Ti3Zn2Ga in P4/mmm, (110) surface, 4.0 Å film / DFT (LDA) (remark: doubtful: it includes the strain energy of another functional's geometry) / surface formation energy: 2.1 J/m2
Rb2CaThSe4 in P2/m / SCAN0 / theoretical widest DOS gap near the Fermi level EF: 3.730 eV / theoretical electronic gap between occupied and empty levels: 3.730 eV
InGa3Al4As8 in C2, neutral Al-on-Ga antisite (site 1 of 2), 32-atom cell, from the pure elements / DFT (r2SCAN) / energy of formation: -0.4 eV
HfCoNiGa in F-43m / PBEsol+DMFT / maximum long-time d-shell magnetic moment in the paramagnetic phase: 0.496 μB / max. instantaneous d moment: 1.462 μB
MgH4O2I2 in C2/m, Se substituting for I, 1 in 6 / DFT-PBEsol / net spin magnetization integrated over the cell: 1 μB / largest single-site spin moment (m_max): 0.554 μB
Ti4NbC3N2 in R-3m, neutral antisite C on the N sublattice, 40-atom supercell / hybrid DFT (HSE06) / density of states within about 0.4 eV of the Fermi energy: 0.226 states/eV per atom
NiAu2In in I4/mmm, (100) surface, 8.1 Å film / hybrid DFT (HSE06) (remark: doubtful) / density of states within about 0.2 eV of the Fermi energy: 0.390 states/eV per atom
CaAlF6 in Fm-3m, (001)-oriented surface, t_film = 8.1 Å / DFT (r2SCAN) / ⟨dNN⟩: 1.846 Å / slab thickness between the outermost nuclei: 7.772 Å / minimum interatomic distance: 1.778 Å
BaCu2HfSe4 in I222 / MACE-MPA-0 (machine-learned potential) / volume per atom: 28 A^3/atom
Hf2MnPd9 in P4/mmm, Nb incorporated on the Hf sublattice, substitution level 1/4 / hybrid DFT (HSE06) (remark: doubtful: it includes the strain energy of another functional's geometry) / substitution energy E_sub: 1.7 eV
TaNb5C3 in R3, Mo substituting for Ta, 1 in 4 / r2SCAN+SOC / density of states within about 0.4 eV of the Fermi energy: 0.377 states/eV per atom
Mg4TiPt5 in P4/mmm, (110)-oriented surface, t_film = 8.3 Å / DFT (r2SCAN) / ⟨dNN⟩: 2.652 Å / slab thickness between the outermost nuclei: 6.805 Å / minimum interatomic distance: 2.521 Å